First-principles data

r²SCAN on HSE06 geometries predicts that Ca on Hf's site next to W on Hf's site in monoclinic HfO2 [P21/c] (charge -1, spin 1/2, about C1 symmetry, nucleus: Ca with 7 O at 2.20 to 2.41 Å, part of the defect, 3.28 Å from the atom with the most spin) (remark: the isotropic part lacks core polarization) has an A_iso(⁴³Ca) of -2.12 MHz and an anisotropic ⁴³Ca hyperfine constant b (A∥ = a + 2b) of -0.25 MHz. r²SCAN on HSE06 geometries gives Ca on Al's site next to S on N's site in wurtzite AlN [P63mc] (charge +1, spin 1/2, about Cs symmetry, nucleus: Ca with 4 N at 2.16 to 2.47 Å and 1 S at 2.47 Å, part of the defect, 2.18 Å from the atom with the most spin) (remark: the isotropic part lacks core polarization) an A_iso(⁴³Ca) of -5.61 MHz and an anisotropic ⁴³Ca hyperfine constant b (A∥ = a + 2b) of -9.86 MHz.